First-principles data

Aurivillius-phase strontium bismuth tantalum oxide in No. 36, chromium atom occupying a tantalum lattice site (Cr_Ta) / r2SCAN with HSE06 band edges (remark: a charge may not be stable; this method missed its lab check on levels) / zero-phonon energy for electron capture at a centre of charge 0: 1.98 eV / relaxation energy for electron capture in charge state 0: 0.94 eV / average phonon energy for electron capture in charge state 0: 74 meV / classical activation energy for non-radiative electron capture by a centre of charge 0: 0.28 eV / luminescence band width at 300 K for capture of an electron by the defect with charge 0: 0.66 eV
Al4Sb3As in P-43m, Sn on As's site, an ordered alloy / r2SCAN+rVV10 with HSE06 band edges (remark: this method missed its lab check on levels) / zero-phonon energy for electron capture at a centre of charge 0: 1.02 eV
hafnium zirconate in No. 2, rhodium atom occupying a zirconium lattice site (Rh_Zr), alloy with ordered site occupancies / r2SCAN with HSE06 band edges / zero-phonon energy for electron capture at a centre of charge 0: 3.39 eV / relaxation energy for electron capture in charge state 0: 0.76 eV / average phonon energy for electron capture in charge state 0: 66 meV / lower bound to the Huang-Rhys S factor for electron capture at a centre in charge state 0: 11.5 / classical activation energy for non-radiative electron capture by a centre of charge 0: 2.30 eV / luminescence band width at 300 K for capture of an electron by the defect with charge 0: 0.57 eV
orthorhombic silicon carbodiimide nitride in No. 41, manganese atom occupying a silicon lattice site (Mn_Si) / DD-RSH-CAM (remark: this method missed its lab check on levels) / zero-phonon energy for electron capture at a centre of charge -1: 4.14 eV / relaxation energy for electron capture in charge state -1: 1.23 eV / average phonon energy for electron capture in charge state -1: 103 meV / classical activation energy for non-radiative electron capture by a centre of charge -1: 1.71 eV / emission peak energy for radiative electron capture in charge state -1: 2.90 eV / luminescence band width at 300 K for capture of an electron by the defect with charge -1: 0.86 eV